compound  symmetry  system  method  remark  result
bare W(110) slab  -  reaction HfCp(NMe2)3 → C11H22HfN3* + H* (by C-H scission; HfCp(NMe2)3 = (cyclopentadienyl)tris(dimethylamido)hafnium) at a full inhibitor layer of trimethylamine (bound by NMe3 → C3H8N* + ½ H2; 3.4 per nm²), 1.48 nm² cell, gas at 10 Pa  transition-state theory on rev-vdW-DF2//r2SCAN+rVV10  not checked against measurements; a product has no bond to the surface, and might desorb; assumes that the H is carried off; the inhibitors move aside, over an unknown barrier; with estimated vibrations  log10 of the net rate per site in s⁻¹ at 150 °C, ignoring competing reactions -18.8; log10 of the net rate per site in s⁻¹ at 250 °C, ignoring competing reactions -16.6; log10 of the net rate per site in s⁻¹ at 350 °C, ignoring competing reactions -15.0
unmodified copper (100)  -  ordered monolayer of the amine C4H11N (R-NH2 → RNH2*, R = butyl)  BEEF-vdW on rev-vdW-DF2 geometries  not checked against measurements; a small difference, which magnifies errors; at one density or more, not every molecule is bonded to the surface  differential reaction energy per molecule from 3.94 to 4.51 molecules/nm² (negative = favorable) -1.6 eV; differential reaction energy per molecule from 4.51 to 5.26 molecules/nm² (negative = favorable) 0.9 eV
wurtzite aluminium nitride  -  B at the Al position (BAl), charge +1, spin 1/2, about Cs symmetry, nucleus: N with 1 B at 1.53 Å and 3 Al at 1.96 to 1.98 Å, 3.21 Å from the atom with the most spin, mean of 2 alike  r2SCAN on HSE06 geometries  in a test radical the isotropic part was over 25% off the all-electron value  ¹⁴N isotropic hyperfine coupling constant 1.39 MHz; ¹⁴N dipolar HFCC A_dip (A∥ = A_iso + 2A_dip) 1.08 MHz
amorphous HfO2 with 6.7 OH/nm²  -  (cyclopentadienyl)tris(dimethylamido)hafnium adsorbed on a full inhibitor layer of butylamine (bound by BuNH2 + OH* → C4H10N* + H2O; 4.2 per nm²), less one molecule per cell,, 1.19 nm² cell  rev-vdW-DF2//r2SCAN+rVV10  not checked against measurements; one patch of a glass that a learned potential made  adsorption energy of the intact molecule, negative when bound -0.72 eV
gallium monoarsenide  F-43m, no. 216  ordered alloy with Zn on 1 of 8 Ga sites, neutral Ga7ZnAs8 cell of symmetry F-43m, in shear on (111) along [11-2], other stresses relaxed  PBEsol  not checked against measurements; earlier instabilities weren't tested  ideal shear strength (first maximum of the true stress) 4.93 GPa; engineering shear strain γ_m corresponding to the stress maximum 31.5 %; Δτ_ideal/τ_ideal(pure host) -2.2 %
gallium mononitride  P63mc, no. 186  P on N's site at the I1 stacking fault on (0001), charge 0  HSE06 on r2SCAN geometries  not checked against measurements  ΔE_seg (site adjacent to the fault plane, nearest position, negative = segregation favored) -0.071 eV
Ni3Si  Pm-3m  interstitial Si  r2SCAN  this method missed its lab check on diffusion in compounds; its lowest form is Si on Ni's site plus Ni interstitial; uses lower magnetic states in which it wasn't relaxed  barrier height for migration 0.36 eV; sum of defect formation energy and migration barrier, stoichiometric crystal at 300 °C 4.49 eV; saddle-point energy relative to the unreconstructed defect 0.18 eV
gas-phase dissociation IrMe(CO) → IrMe + CO  -  -  B2GP-PLYP-D3(BJ)//ωB97X-D3(BJ)  not checked against measurements; includes a large, rough spin-orbit shift  dissociation energy at 0 K 2.50 eV
hydroxylated monoclinic ZrO2(-111) with 4.5 bridging OH nm⁻²  -  reaction O-H* + MoO2Cl2 → O-MoO2Cl* + HCl at a full inhibitor layer of ethanol (bound by EtOH + OH* → C2H5O* + H2O; 4.5 per nm²), less one molecule per cell,, 1.33 nm² cell, gas at 10 Pa  transition-state theory on HSE06-D3(BJ)//r2SCAN+rVV10  not checked against measurements; a higher saddle may lie on the way; an unconfirmed saddle; the separated products may be too high; with estimated vibrations  log10 of the net rate per site in s⁻¹ at 250 °C, ignoring competing reactions 4.2; log10 of the net rate per site in s⁻¹ at 400 °C, ignoring competing reactions 4.2; log10 of the net rate per site in s⁻¹ at 550 °C, ignoring competing reactions 4.1
adsorbate-free (111) surface of CoSi2 with Si/Co/Si as its top three atomic layers  -  surface Si atom (bonded to 3 Co and 2 Si, and to N and Sn of the adsorbate; 0.1 Å above the adsorbate-free surface's top heavy atom) beside reacted Sn(NMe2)4 (split into C6H18N3Sn (on Co and Si) and C2H6N (on Si)), coverage 0.91 per nm²  r2SCAN on r2SCAN+rVV10 geometries  other products may be lower  ground-state q_Bader(Si) 0.93 e; Bader charge of Si with the core hole (hole charge included) 0.04 e
the gas-phase reaction AsMe2(NiPr2) → AsMe2 + NiPr2  -  -  ωB97M-V//PBE0-D3(BJ)  not checked against measurements  bond dissociation enthalpy, ΔH_298 229.8 kJ mol⁻¹; Gibbs free energy change of the reaction at 298 K and 1 bar 170 kJ mol⁻¹; Gibbs free energy change of the reaction at 500 K and 1 bar 130 kJ mol⁻¹; Gibbs free energy change of the reaction at 700 K and 1 bar 90 kJ mol⁻¹
clean Pt(111) surface after uptake of 7.5 H atoms/nm²  -  reaction H(g) → H(surface), 0.80 nm² cell  r2SCAN+rVV10  this method missed its lab check; r2SCAN+rVV10's magnetism here may be an artefact  avg. reaction energy, zero to current coverage -2.88 eV
two-Si-backed N dangling-bond trap near the Si3N4-on-Si(111) interface  -  3.1 Å into the amorphous Si3N4 from interface 2  HISS  one site in one model; shallow levels aren't counted  defect charge stable across the Si bandgap -1 e
gaseous AlMe2(NH3)  -  name: amminedimethylaluminium  CCSD(T)//ωB97X-D3(BJ)  not checked against measurements  IP_vert 5.88 eV; adiabatic IE 4.92 eV; adiabatic electron affinity 0.39 eV; vertical electron detachment energy of the anion 0.57 eV
MoGe2  Pnma  r2SCAN structure, axes b < a < c  PBEsol + Boltzmann transport with a constant mean free path  the same calculation in r2SCAN missed its lab check  apparent charge-carrier density from the modulus of the mean Hall constant at 295 K 0.946 ×10²² cm⁻³; Hall mobility at 295 K divided by the mean free path in nm 0.859 cm²/(V s)
single Co adatom on Co(0001) with the in-plane lattice compressed by 3% in both directions  -  -  RPBE  -  nearest-neighbor Co distance at the saddle point of the minimum-barrier hop 2.23 Å; z_TS − z_top(clean) for the lowest-barrier hop 1.79 Å; Bader charge in the transition state (TS) of the easiest hop 0.10 e; magnitude of the Hirshfeld atomic spin population N↑ − N↓ of the adatom at the easiest hop's saddle point 2.18 μ_B
gallium sesquioxide  C2/m, no. 12  β-gallia-type structure, axes b < c < a, β = 104°, in compression along [100], other stresses relaxed  r2SCAN  -  ε_trans (⊥ load, ⊥ [010]) at ε_axial = −10% 4.7 %; ε_trans (⊥ load, ⊥ [010]) at ε_axial = −12% 6.7 %
aqueous ligand substitution [MoO2(OH)2(H2O)] + C4H6O6 → [MoO2(C4H5O6)(OH)(H2O)] + H2O  -  ligand, in any protonation state: L-tartrate  PBE0-D3(BJ)/SMD//B3LYP-D4 with no outer waters  not checked against measurements, and ωB97M-V/SMD's mean absolute error on binding constants is 8.1 log units  log K_eq at 25 °C 1.6
Ruddlesden-Popper Sr3Ti2O7 with 2 Hf for Ti in 2 formula units  -  lowest arrangement found, stress-free, space group Cc, the ideal Ruddlesden-Popper cell's axes a ≤ b, single domain at 0 K and fixed strain  PBEsol  the same calculation in r2SCAN+rVV10 missed its lab check; the cell is polar, so this may be a frozen ferroelectric's response  lowest principal static k-value 20.0; principal static dielectric constant ε_2 (ε_1 ≤ ε_2 ≤ ε_3) 44.5; largest principal static dielectric constant 48.4
layered hexagonal phase of AlN with hafnium on 6.25% of the cation sites and a compensating cation-vacancy concentration of 2.08% of those sites, constrained to stay flat  -  stress-free, one quasi-random Al44Hf3N48 cell  r2SCAN+rVV10  -  average Bader charge of Al 2.52 e; average Bader charge of Hf 2.35 e; average Bader charge of N -2.46 e
amorphous In-Ga-Zn oxide (In:Ga:Zn = 1:4:1)  -  O atom (bonded to 1 In and 2 Ga; 3.48 Å from the defect) at an O vacancy holding one H (charge +1; as H on metal; the missing O was bonded to 1 In and 2 Ga; nearest metals Ga at 1.9 Å, In at 2.5 Å, Ga at 2.9 Å, Ga at 2.9 Å and Ga at 3.3 Å)  LAK on r2SCAN geometries  such values missed their lab check; a learned potential made the glass  oxygen-17 quadrupolar coupling C_Q 3.63 MHz
a-InGaZnO4 (low density, 5.24 g/cc)  -  In atom (neighbours O at 2.05, 2.08, 2.08 and 2.21 Å; nearest metal Ga at 3.08 Å; 2.44 Å from the defect) at an O vacancy (charge +1; the missing O was bonded to 2 In and 1 Ga; nearest metals Ga at 1.8 Å, In at 2.3 Å, In at 2.4 Å, Ga at 3.2 Å and In at 3.4 Å)  LAK on r2SCAN geometries  not checked against measurements; a learned potential made the glass; the isotropic part lacks core polarization; this form is never the stable one in HSE06  isotropic hyperfine parameter a for In-115 96.0 MHz; principal hyperfine parameter A_ii of ¹¹⁵In (smallest in magnitude) 90.0 MHz; A_mid(¹¹⁵In) (hyperfine principal value of intermediate magnitude) 91.0 MHz; ¹¹⁵In A-tensor principal value (largest by absolute value) 108 MHz
H loss from cyclo[C(CH2CH3)CH2CH2CH2CH2CH2]* to the surface, giving cyclo[C(CH2CH3)CH2CH2CH2CH2CH]* + H*, on Mo(110)  -  -  rev-vdW-DF2  this method missed its lab check  forward activation barrier from the adsorbed reactant 0.19 eV
Ru(CO)2 adsorbed on O-precovered Ru(0001) with 9.8 O atoms per nm²  -  1.02 nm² cell  rev-vdW-DF2  this method missed its lab check on clean surfaces  ΔE_form (ref. Ru(s), CH4(g), H2O(g), H2(g)) 3.87 eV; E_ads − E_ads(clean surface), positive if weaker 1.08 eV
gas-phase dissociative ionization e⁻ + PGMEA → CH3OCH2CH(O)CH3⁺ (rearranged) + CH3CO + 2 e⁻  -  parent molecule: 1-methoxy-2-propyl acetate  r2SCAN-D4//ωB97X-D3(BJ)  -  E_th (thermochemical, 0 K) 9.73 eV
interstitial O in amorphous In-Ga-Zn-O with an In:Ga:Zn atomic ratio of 3:2:1  -  at a site where it rests at charge 0 as a peroxide ion, with O bonded to In at 2.10 Å, In at 2.12 Å, and O bonded to Zn at 2.18 Å, In at 2.21 Å  r2SCAN  a learned potential made the glass; not checked against measurements, and a related check on crystals missed; one site in one model  ε(0/2-) − E_v 0.34 eV
gaseous ReI3⁻  -  sextet, anion of: rhenium triiodide  ωB97X-D3(BJ)  -  Hirshfeld charge on Re 0.10 e; Hirshfeld (stockholder) charge of each I atom -0.37 e; Hirshfeld ρ_s(Re) 4.19; Hirshfeld spin population per I atom 0.27
In-Zn-O in the amorphous phase (In:Zn at. ratio 1:3)  -  Zn atom (bonded to 4 O; 3.08 Å from the defect) at an O vacancy (charge 0; the missing O was bonded to 1 In and 3 Zn; nearest metals Zn at 1.4 Å, Zn at 1.8 Å, In at 2.0 Å, Zn at 2.5 Å and Zn at 3.1 Å)  r2SCAN  such values missed their lab check; a learned potential made the glass; the structure isn't a minimum in HSE06  ⁶⁷Zn quadrupole coupling C_Q (eQV_zz/h) 14.2 MHz; electric-field-gradient (EFG) asymmetry η 0.80
ruthenium monoaluminide  Pm-3m, no. 221  free-standing 0.58 nm diameter [100] nanowire, 6 atoms per repeat, as Al3Ru3, 300 K, current along the wire  PBEsol on rescaled r2SCAN geometries  not checked against measurements  ballistic conductance 5.52 G₀; ballistic conductance normalised to cross-sectional area 1.61 ×10¹⁵ S/m²; bulk-normalized ballistic conductance per area 1.26; relative conductivity σ/σ_bulk (constant-τ approximation, same τ for both) 0.897; G↑/(G↑ + G↓) in the ballistic limit (↑ = majority spin) 37 %
the gas-phase silylation CoCp(CO)2 + SiH4 → Co(SiH3)(CO)2 + CpH  -  -  ωB97X-D3(BJ)  a ground state's spin is unsure  reaction entropy ΔS_r (298 K, 1 bar) 74.5 J/(mol K); ΔZPE of reaction -4.0 kJ mol⁻¹
alpha-quartz SiO2  P3221  vanadium (V, which isn't a vacancy) on Si's site, charge 0, spin 1/2, about C2 symmetry, nucleus: Si with 4 O at 1.61 to 1.62 Å, 3.18 Å from the atom with the most spin, mean of 2 alike  HSE06  the isotropic part lacks core polarization  ²⁹Si isotropic hyperfine coupling constant -2.33 MHz; ²⁹Si anisotropic HFCC A_aniso (A∥ = A_iso + 2A_aniso) -0.76 MHz
amorphous In-Ga-Zn oxide (In:Ga:Zn = 1:3:6)  -  O atom (neighbours Ga at 1.90 Å (which has 3 O), Zn at 1.97 Å (4 O), Zn at 2.09 Å (5 O), Zn at 2.20 Å (4 O); 2.43 Å from the defect) at an O vacancy holding one H (charge 0; as H on metal; the missing O was bonded to 1 Ga and 2 Zn; nearest metals Ga at 1.7 Å, Zn at 1.8 Å, Zn at 2.2 Å, Zn at 2.6 Å and Ga at 3.2 Å)  LAK on r2SCAN geometries  a learned potential made the glass; this form is never the stable one in HSE06  s-channel spin population in the atom's projector augmented-wave sphere 0.001 electrons; spin-up minus spin-down p occupancy of the atom's PAW sphere 0.035 electrons